crystal  space group  case  functional  remark  result
HfO2  Pca21  Al on Hf's site next to Al on Hf's site, charge -1, spin 1/2, about C1 symmetry, nucleus: Hf with 7 O at 2.03 to 2.30 Å, 2.2 Å from the atom with the most spin  DD-PBE0 on HSE06 geometries  this charge is never the stable one; the electron may be partly the host's own; the isotropic part lacks core polarization  isotropic hyperfine coupling constant of ¹⁷⁷Hf -10.9 MHz; dipolar ¹⁷⁷Hf hyperfine coupling constant T (A∥ = a$_{iso}$ + 2T) -0.36 MHz
Cl adatom on Zn(0001)  -  -  r2SCAN+rVV10  -  adatom–Zn bond length (shortest) at the most stable site 2.43 Å; height h at the preferred adsorption site, above the top atom of the clean surface 2.51 Å; Bader partial charge at the energetically preferred site -0.64 e; absolute Hirshfeld spin moment of the adatom at its most stable site 0.00 μ_B
the reaction SiHCl3* → SiCl3* + H* on Si-terminated NbSi2(10-12) precovered with 13.7 Si per nm²  -  1.53 nm² cell  RPBE//rev-vdW-DF2  the layer has a lower arrangement that the search missed; the surface itself rearranges; the clean surface's value is doubtful  coverage-induced shift of the transition-state energy from its clean-surface value, both relative to the gas phase 0.41 eV
a-Ga-Zn-O (cation ratio Ga:Zn = 1:2)  -  O atom (bonded to 2 Ga and 2 Zn; to 2 Ga and 1 Zn without the defect; 3.93 Å from the defect) at interstitial H (charge -1; as a hydroxyl; nearest metals Ga at 2.4 Å, Zn at 2.5 Å, Zn at 2.5 Å, Zn at 2.7 Å and Zn at 2.7 Å)  HSE06 on r2SCAN geometries  such values missed their lab check; a learned potential made the glass; metals trap two of the electrons, and in HSE06 such forms are almost never as stable as charge +1; includes a lasting rearrangement of the glass  ¹⁷O quadrupole coupling constant (C_Q) 3.08 MHz
3C-SiC  F-43m  Ag on Si's site, 3C polytype, charge -1, spin 1, about C3v symmetry, nucleus: Ag with 4 C at 2.12 to 2.15 Å, part of the defect, 2.15 Å from the atom with the most spin  HSE06  transition-metal guests' couplings missed their lab check; the orbital term is left out, and may be large  b(¹⁰⁷Ag) (A∥ = a + 2b) 10.9 MHz
the gas-phase insertion WOF4 + SiF2 → WO(SiF3)F3  -  -  PW6B95-D3(BJ)//ωB97X-D3(BJ)  the same calculation in ωB97M-V missed its lab check on activation energies  ΔH‡(298 K) relative to separated reactants on the singlet surface -9.1 kJ mol⁻¹
perfect crystal of fluorite NiSi2  -  ideal tension perpendicular to (111), 0 K, in-plane lattice held, zero shear strain, minimum-size cell with no slip freedom  PBEsol  not checked against measurements  ideal tensile strength σ$_{max}$ (peak normal stress) 31.0 GPa
cubic Ir  Fm$\bar{3}$m, #225  cleavage through a sheet of Bi on Ir sites in the (111) plane, 3.91 Bi atoms/nm² (1 per 4 primitive surface cells), charge-neutral supercell, cleaved between atomic layers 2.22 Å apart  PBEsol on rescaled r2SCAN geometries  not checked against measurements  relaxed cleavage energy (sum over both faces) 3.10 J m-2
bare La$_2$O$_3$(0001) in its hexagonal phase  -  gain peak (mostly the antisymmetric C-H stretch of CH3 bonded to Si; the lower in wavenumber of 2 such) in the infrared difference spectrum (after less before, reacting groups only, field normal to the surface, 20 cm-1 line width) of the step SiMe3(NMe2) → SiMe3* + NMe2*, lateral cell size 1.2 nm²  r2SCAN+rVV10  not checked against measurements; the product may have lower forms  IR intensity gain per cell, expressed as a single line of equal peak height 1.5 km/mol
monoclinic ZrO$_2$  -  F substitutional on O neighboring a Nb substitutional on Zr (F$_\text{O}$–Nb$_\text{Zr}$), lowest-energy configuration for each charge state  HSE06  not checked against measurements  relaxation volume in charge state 0 1.2 Å^3
Al(acac)I2* → Al(acac)I* + I* on the Al/Ir-terminated IrAl(110) surface  -  acac: acetylacetonate  RPBE//rev-vdW-DF2  this method puts whole depositions too far uphill  reaction energy with each species adsorbed separately -0.77 eV
platinum adatom on free-standing single-layer 1T-ZrSe$_2$  -  -  dielectric-dependent range-separated hybrid r2SCAN  such values missed their lab check  transition level ε(0/−1) measured from the VBM 1.49 eV; transition level ε(0/−1) measured down from the CBM 0.34 eV; (0/-1) charge transition level relative to the vacuum level -5.01 eV
HfZrO$_4$  Pc, #7  Mg substitutional on Hf neighboring a Ti substitutional on Hf (Mg$_\text{Hf}$–Ti$_\text{Hf}$), polar orthorhombic phase, Hf and Zr in alternate (001) planes, charge -1, spin 1/2, about C1 symmetry, nucleus: Hf with 7 O at 2.02 to 2.28 Å, 2.28 Å from the atom with the most spin  r2SCAN on HSE06 geometries  this charge is never the stable one  N↑ − N↓ in the atom's Voronoi cell -0.011 electrons
antipolar orthorhombic Pbca Hf$_{0.5}$Zr$_{0.5}$O$_2$ with a scandium cation fraction of 12.5% and a compensating oxygen-vacancy concentration of 3.12% of O sites  -  lattice-matched to the polar phase's (111) plane under -2% biaxial strain, own minimum-energy orientation, cation disorder from a single Hf$_{14}$Zr$_{14}$Sc$_4$O$_{62}$ SQS  r2SCAN+rVV10  -  volume/cation 32.55 Å^3; mean in-plane stress (tensile positive) -7.6 GPa
cubic CoAl  Pm$\bar{3}$m, #221  free-standing 1.47 nm diameter [111] nanowire, 74 atoms/cell, cell formula Al$_{37}$Co$_{37}$, 300 K, I ∥ wire axis  PBEsol  not checked against measurements; functionals differ widely on its moments; the k-mesh may miscount a channel  ballistic conductance 8.53 G₀; area-specific ballistic conductance G$_{bal}$/A 0.388 ×10¹⁵ S/m²; bulk-normalized ballistic conductance per area 0.884; (σ/τ)/(σ/τ)_bulk at equal constant τ 0.377; ratio of majority-spin to total ballistic conductance 36 %
amorphous SiO$_2$ surface carrying 4.1 × 10¹⁴ OH/cm²  -  band of the Si-O stretch of O bonded to Mo and Si (mixed with the symmetric Mo-O stretch of O bonded to Mo and Si; the higher in wavenumber of 2 such; one mode per cell) at the reacting site before the step O-H* + (O)2MoCl3* → (O)3MoCl2* + HCl (earlier: MoCl5 binds at O-H and loses Cl as HCl, then the grafted group loses Cl as HCl to another O-H), lateral cell size 1.5 nm²  rev-vdW-DF2  not checked against measurements; one small patch, and a learned potential made the glass  per-cell infrared absorption intensity for light polarized normal to the surface 250 km/mol
amorphous In-Zn oxide (In:Zn = 1:2)  -  In atom (bonded to 6 O; 2.71 Å from the defect) at interstitial H (charge +1; as a hydroxyl; nearest metals In at 2.5 Å, In at 2.5 Å, In at 2.6 Å, In at 2.7 Å and In at 3.5 Å)  HSE06 on r2SCAN geometries  such values missed their lab check, which had only other elements; a learned potential made the glass; includes a lasting rearrangement of the glass; the sign means little, as η is near 1  ¹¹⁵In NMR quadrupolar coupling parameter C_Q 159 MHz
substitutional S at the Mo site 2.4 Å below the Si-terminated (10$\bar{1}$1) surface of hexagonal MoSi$_2$  -  S displaced from the lattice site after relaxation  BEEF-vdW on rescaled rev-vdW-DF2 geometries  the same calculation in rev-vdW-DF2 missed its lab check on pure metals; metastable, as a structure with a displaced host atom lies over 1 eV lower  substitution energy ΔE$_{sub}$ (S reservoir: H$_2$S gas minus H$_2$, Mo reservoir: solid Mo) 3.88 eV; ΔE$_{seg}$ (this site minus the equivalent site at 4.6 Å depth) -0.34 eV
B/Ge(100)-p(2×2) (single adatom, clean surface with buckled dimers)  -  -  r2SCAN+rVV10  this method missed its lab check on barriers; the search for paths was incomplete; a lower route may have been missed; a lower site may have been missed; the adatom is metastable, as it's lower once it enters or rearranges the surface; it may sink or react before it hops  activation energy for surface diffusion by hopping, second-lowest-barrier direction 0.936 eV
V_O filled by one H in amorphous Sn-Zn-O, Sn:Zn = 1:1  -  n-type limit (E$_F$ at the CBM), references ½O$_2$ and ½H$_2$  r2SCAN  a learned potential made the glass; not checked against measurements; some of its traps are shallow in r2SCAN, and may ionise in a larger cell  std. dev. of formation energy over sites, q = -1 0.48 eV
pristine (0001) facet of Ti  -  ordered monolayer of the amine C4H11N (R-NH2 → RNH2*, R = butyl), coverage 5.39 molecules nm⁻², 2 per surface cell  BEEF-vdW on rev-vdW-DF2 geometries  not checked against measurements; r2SCAN+rVV10's magnetism here may be an artefact  Φ$_{bare}$ 4.53 eV
amorphous In-Ga-Zn-O (In:Ga:Zn = 10:1:1)  -  O atom (bonded to 3 In and 1 Zn at 1.97 to 2.34 Å), pristine structure from quench run 6  r2SCAN  such values missed their lab check; a learned potential made the glass; the sign means little, as η is near 1  ¹⁷O quadrupole coupling constant (C_Q) -1.74 MHz; EFG asymmetry parameter η 0.94
SiH3Cl adsorbed on Ru/Si-terminated CsCl-type RuSi(110) precovered with 7.2 Cl per nm²  -  0.97 nm² cell  rev-vdW-DF2  the layer rearranges into a higher form than its reference, and a lower one may exist  sum of net atomic Bader charges over the adsorbate 0.15 e; ΔWF on adsorption 0.00 eV; highest-frequency harmonic mode of the adsorbate 2218 1/cm
Si2H6 adsorbed on Rh(111) precovered with 9.9 F per nm²  -  1.01 nm² cell  rev-vdW-DF2  it may split as it lands  sum of net atomic Bader charges over the adsorbate 0.94 e; ΔWF on adsorption -1.12 eV; highest-frequency harmonic mode of the adsorbate 2226 1/cm
Hf$_{0.25}$Zr$_{0.75}$O$_2$ in the tetragonal P42/nmc structure with La replacing 12.5% of the cations, charge-balanced by vacancies on 3.12% of the O sites  -  stress-free, Zr$_{21}$Hf$_7$La$_4$O$_{62}$ SQS supercell, one configuration  r2SCAN+rVV10  not checked against measurements; the tetragonal cell is distorted, and is tetragonal only on average  shortest cell edge in the pseudocubic setting 5.166 Å; length of the middle pseudocubic axis 5.179 Å; largest pseudocubic lattice parameter 5.182 Å
wurtzite GaN  P63mc  Mn on Ga's site next to Sc on Ga's site, charge +1, spin 3/2, about Cs symmetry, nucleus: N with 1 Mn at 1.96 Å and 3 Ga at 1.97 to 1.98 Å, 1.96 Å from the atom with the most spin  HSE06  -  isotropic hyperfine parameter A$_{iso}$ of ¹⁴N 7.67 MHz; ¹⁴N anisotropic hyperfine constant b (A∥ = a + 2b) 1.67 MHz; quadrupolar coupling constant C$_Q$ for nitrogen-14 -1.42 MHz; EFG asymmetry parameter η 0.07; N↑ − N↓ in the atom's Voronoi cell 0.079 electrons; integrated s spin density inside the atomic PAW sphere 0.007 electrons
trigonal Ni$_2$Al$_3$  P$\bar{3}$m1, #164  D5₁₃ structure, (11$\bar{2}$0)[0001] shear, all other stress components relaxed  RPBE  the indices depend on the axes' setting, which may be turned 180° about c from the usual one  true stress in shear at 1.4% strain 1.19 GPa; true stress in shear at 3.5% strain 2.94 GPa; true stress in shear at 7% strain 5.70 GPa; true stress in shear at 10.5% strain 8.13 GPa; true stress in shear at 14% strain 10.1 GPa; true stress in shear at 17.5% strain 11.4 GPa
F- and NH-bearing amorphous Si$_3$N$_4$, restructured, with 5.2 HF/nm² adsorbed  -  lateral cell area of 1.16 nm²  r2SCAN+rVV10  a rebuilt layer, which a real surface needn't reach; one patch of a glass that a learned potential made  n$_{bb}$,broken per simulation cell 9
glassy Al$_2$SiO$_5$  -  one Ne atom, at one cell's bottleneck, in a ring of 2 Al, 3 Si and 5 O atoms, centred 1.62 Å from the nearest atom of the undisturbed glass, closest contact Ne to O 2.20 Å, at the transition state  r2SCAN+rVV10  a learned potential made the glass  Ne Bader charge -0.06 e; largest single-atom displacement of the glass network 0.58 Å; E$_{strain}$ (glass) 0.56 eV
reaction [CH3][N]1[SiH2]2[N]([CH3])[C]12[CH3]* → [CH3][N]1[SiH]2[N]([CH3])[C]12[CH3]* + H* on Ni/Si-terminated NiSi(010) (axes b < a < c)  -  -  harmonic transition-state theory on optB88-vdW//rev-vdW-DF2  the same calculation in rev-vdW-DF2 missed its lab check on barriers; a pose with a barely broken bond is lower  300 °C reverse rate constant per site at unit coverages, log10(k/s⁻¹) 7.9
cubic PtAl$_2$  Fm$\bar{3}$m, #225  Ar trapped at a vacancy of Al  r2SCAN+rVV10 on rescaled r2SCAN geometries  not checked against measurements; the lowest interstitial has a host atom off its site, which may take a high barrier to reach; in the undisturbed crystal it would dissolve less, bind to vacancies much more strongly and perhaps move faster  log₁₀(N$_{vac}$/N$_{host}$) for a trapped Ar fraction of 0.5 at T = 100 °C -15.6; log₁₀(N$_{vac}$/N$_{host}$) for a trapped Ar fraction of 0.5 at T = 400 °C -8.3; log₁₀(N$_{vac}$/N$_{host}$) for a trapped Ar fraction of 0.5 at T = 800 °C -5.0
SiO$_2$-capped Si$_{0.75}$Ge$_{0.25}$(001) pseudomorphically strained to silicon  -  O atom (bonded to 2 Si at 1.63 to 1.66 Å with an angle of 130°; 3.4 Å from the defect's centre; 0.8 Å into the amorphous SiO2 from the interface) at a Si dangling bond (backed by three Si) (charge 0; spin moment 1 μB; 0.8 Å into the Si0.75Ge0.25 from the interface) in a stack  PBEsol ΔSCF on HSE06 geometries  atoms' shifts narrowly missed their lab check; one small model of the interface; the alloy is an ordered stand-in  O 1s initial-state shift referenced to the same atom without the defect 0.00 eV; final-state (screening) contribution to the O 1s binding energy shift relative to the same atom in the defect-free structure -0.03 eV